First-principles data

BaFe2Al9 (space group P6/mmm) was studied in r²SCAN, where its mean E$_{vac}$ for a set of vacancies equals 1.69 eV.
The $\mathrm{H_{i}}$ defect in ferroelectric orthorhombic ZrO$_{2}$ was studied in the study of a defect (r²SCAN, against HSE06's band edges), where its defect formation energy at mid-gap under the most favorable growth conditions equals 0.87 eV.
hexagonal LiMn$_{6}$Ge$_{6}$ (lithium manganese germanide) (space group P6/mmm, no. 191) was studied in r²SCAN, where its volumetric mass density equals 6.93 g/cc, its energy relative to competing phases equals 31 meV per atom, its E$_{coh}$ per atom equals 3.56 eV atom⁻¹ and its density of states at the Fermi level equals 0.26 per eV per atom.
Within r²SCAN+rVV10, the (10$\bar{1}$2) facet of hexagonal intermetallic LiAl$_{5}$ (space group P6/mmm, no. 191) is found to have a surface energy γ of 0.80 J/m^2.